Within LAK ΔSCF on r²SCAN geometries, a random atom in amorphous phase of In-Ga-Zn-O with 5:1:6 cation stoichiometry (pristine) (remark: not checked against measurements; a learned potential made the glass) is found to have a mean In 3d core-level binding-energy shift over 14 sites (relative to the In mean in the defect-free film) of -0.06 eV, an In 3d core-level binding energy shift relative to the In average in the defect-free film (minimum over 14 sites) of -0.42 eV, a highest of 14 site-resolved indium 3d binding-energy shifts, with the indium mean in the defect-free film taken as zero of 0.16 eV, a dispersion (1 s.d.) of indium 3d core-level shifts among 14 sites of 0.18 eV, a ΔEB(In 3d) relative to the In average in the defect-free film (mean of the 6 sites coordinated to 5 O) of -0.05 eV and a ΔEB(In 3d) relative to the In average in the defect-free film (mean of the 8 sites coordinated to 6 O) of -0.07 eV.